DFT results

| Compound | System | Theory | Remark | Result |
|---|---|---|---|---|
| freestanding (010)-oriented monoclinic HfO₂ (P21/c) thin film with a thickness of 6 cation layers | with 2 adsorbed H₂O per face in a 26 Å² surface unit cell | r²SCAN+rVV10 | not checked against measurements | energy relative to the bulk monoclinic (P21/c) phase and free H2O at 0 K -48.4 meV per cation |
| gaseous Rh(MeCp)(CO) | name: carbonyl(methylcyclopentadienyl)rhodium | ωB97X-D3(BJ) | a ground state's spin is unsure | zero-point energy 3.259 eV |
| acid hydrolysis of the Ga–P bond in the GaP cluster model Ga(OH)₂(H₂O)-PH₂ by aqueous H₃O⁺ | 2 additional explicit water molecules, 1 M etchant, hydrolysis | ωB97M-V/SMD//B3LYP-D4 | this method missed its lab check; in ωB97M-V/SMD it lies below a neighboring minimum, so is no barrier from that side; the vibrations don't confirm a saddle; includes the metal's uptake of water; the metal may hold too few waters | Gibbs energy of the second transition state relative to the separated reactants (Ga-P breaks, 25 °C) -12.7 kJ/mol |
| Ni on Hf's site in free-standing monolayer 1T-HfS2 | - | HSE06 hybrid DFT | the defect holds the carrier little better than the perfect sheet does; such values missed their lab check | transition level above valence band (+2/+1) -0.33 eV; transition level below conduction band (+2/+1) 2.51 eV; transition level relative to the vacuum level (+2/+1) -7.38 eV |
| chlorine interstitial defect in a-In-Zn-O, In/Zn = 2/1 | at a site hosting a chloride anion at q = -1, Cl coordinated to Zn (2.21 Å) and In (2.80 Å), E_F = E_C, ½Cl₂ reference | DD-PBE0 | a learned potential made the glass; not checked against measurements; one site in one model; includes a lasting rearrangement of the glass | formation energy (charge -1) -0.64 eV |
| (110) surface of MgF₂ | reaction Mg* + 2 F* → Mg vacancy + MgF2(g) at a top Mg atom (originally bonded to 5 F), surface unit cell of 1.58 nm² | ωB97M-V//r²SCAN+rVV10 | not checked against measurements | desorption energy of the etch product 5.95 eV |
| MoO₂Cl* on Si-terminated Mo₅Si₃(110) | - | r²SCAN+rVV10//rev-vdW-DF2 | the same calculation in rev-vdW-DF2 missed its lab check on binding energies | harmonic free energy of adsorption at 10 Pa (200 °C) -2.82 eV; harmonic free energy of adsorption at 10 Pa (300 °C) -2.51 eV; harmonic free energy of adsorption at 10 Pa (400 °C) -2.20 eV |
| amorphous Ga-Zn oxide (Ga:Zn = 2:1) | Ga atom (bonded to 5 O at 1.83 to 2.07 Å), defect-free, quenched sample 2 | r²SCAN with semicore states | such values missed their lab check; a learned potential made the glass | quadrupole coupling C_Q of ⁷¹Ga 10.2 MHz |
| 4H-SiC (P63mc) at a substitutional B doping level of 7.6×10²⁰/cm³ (1.56% of Si lattice sites) | neutral dopants periodically arranged on hexagonal sites (4 C neighbors, symmetry 3m), undoped lattice constants from r2SCAN, SOC omitted | HSE06 on r²SCAN geometries | this method missed its lab check; another form is close in energy, and other methods may prefer it | optical effective mass of the holes 1.02 m_e; unscreened plasma energy 1.01 eV |
| gas-phase ion-pair dissociation e⁻ + (COF)₂ → OCFCO⁺ + F⁻ + e⁻ | parent molecule: oxalyl fluoride | r²SCAN-D4//ωB97X-D3(BJ) | not checked against measurements | thermochemical threshold energy at 0 K 10.54 eV |
| CH₂-bridged OSG (SiCOH) with CH₂ at 25% of the bridging sites (modeled as Si₃₂C₁₆O₄₈H₃₂) | reaction Si-O + HF → Si-F + H-O of one molecule with one Si-O bond, for one representative 1.63 Å Si–O bond, attacked Si coordinated by 4 O, leaving O by 2 Si, Si–O–Si angle 128° | r²SCAN+rVV10 | the glass is a bond-switching model | zero-point correction to the energy of the molecule beside the bond before it reacts (relative to the free gas and the empty glass) 0.08 eV; zero-point correction to the transition-state energy (relative to the free gas and the empty glass) 0.02 eV; zero-point correction to the reaction energy (from the free gas and the empty glass) 0.11 eV |
| amorphous InGaZnO4 of low density (5.24 g/cm³) | In atom (bonded to 5 O at 2.00 to 2.65 Å), defect-free, quenched sample 8 | HSE06 on r²SCAN geometries | such values missed their lab check, which had only other elements; a learned potential made the glass | quadrupole coupling C_Q of ¹¹⁵In -366 MHz |